ordered Mg<sub>0.75</sub>Zn<sub>0.25</sub>S in #31
functional: r2SCANh
volume per atom: 21.9 Å^3/atom

LaNiO<sub>6</sub>RuSr in #7
functional: r²SCAN
magnetic moment: 0.00 μB/atom

MnP-type VAs in Pnma, (001) surface
functional: r²SCAN
surface energy per unit area: 1.74 J m⁻²

Cu2ZnSiS4 in Pc
functional: r2SCAN+rVV10
ΔH<sub>f</sub>: -0.68 eV atom⁻¹

Pt<sub>12</sub>Si<sub>7</sub>Tb<sub>2</sub> in #147
functional: r²SCAN
remark: 4f levels left out
calculated energy gap: 0.00 eV

CuPdSr<sub>2</sub> in #194
functional: r2SCAN+rVV10
volume per atom: 31.7 Å^3/atom

ordered Mg<sub>0.2</sub>Cd<sub>0.8</sub>Te in #156
functional: r2SCAN+rVV10
magnetic moment: 0.00 μB/atom

GaInMgO<sub>4</sub> in #74, (013) surface plane
functional: r²SCAN
surface energy per unit area: 1.53 J m⁻²